{"compound": "Cu2ZnPbS4", "space_group": "Pmn21", "method": "PET-OMat-S (machine-learned potential)", "bulk modulus K [GPa]": 63}